DFT results

According to r2SCAN on HSE06 geometries, the magnesium-hafnium pair (MgAl–HfAl) in corundum (Al2O3) (charge +1, spin 1/2, about C1 symmetry, nucleus: Al with 6 O at 1.85 to 1.95 Å, 3.28 Å from the atom with the most spin) (remark: the sign means little, as η is near 1) has a quadrupole coupling eQVzz/h of ²⁷Al of 1.82 MHz.
At the r2SCAN on HSE06 geometries level, the calcium-calcium pair (CaAl–CaAl) in wurtzite AlN (charge 0, spin 1, about C1 symmetry, nucleus: Al with 4 N at 1.85 to 1.90 Å, 3.45 Å from the atom with the most spin) shows a quadrupole coupling eQVzz/h of ²⁷Al of 5.59 MHz and a net spin on the atom (in its Voronoi cell) of -0.008 electrons.